Calculated properties

According to r2SCAN+rVV10, Si₀.₅Ge₀.₅(100)-(2×1) with one H per dimer atom, after Cl substitution of 3.3 H per nm² (1.23 nm² cell) (remark: from a provisional projection; one random arrangement of the alloy) has a mean ICOHP of the intact back bonds to Ge, Si before the modification (surface Si bonded to 1 Cl of the added atoms) of -5.32 eV and a mean ICOHP of the intact back bonds to Ge, Si after the modification (surface Si bonded to 1 Cl of the added atoms) of -5.29 eV.